amorphous In-Ga-Zn-O (In:Ga:Zn = 1:3:6), In atom (with a share of the trapped electrons; neighbours O at 2.18, 2.18, 2.28 and 2.34 Å; nearest metal In at 3.16 Å; 2.04 Å from the defect) at an O vacancy (charge 0; the missing O was bonded to 3 In and 1 Zn; nearest metals In at 2.0 Å, Zn at 2.4 Å, In at 2.5 Å, In at 2.5 Å and In at 3.0 Å) / r²SCAN ΔSCF (remark: not checked against measurements; a learned potential made the glass; it may ionize in a larger cell) / In 3d core-level binding energy shift relative to the In average in the defect-free film -0.57 eV
Cu on Ga's site near the interface of amorphous Al2O3 on amorphous InGa3Zn2O8, 0.4 Å into the amorphous InGa3Zn2O8 from interface 1, at a site bonded to 4 O / TASK (remark: one site in one model; not converged with the cell's size) / effective correlation energy U for defect charge q = -1 1.48 eV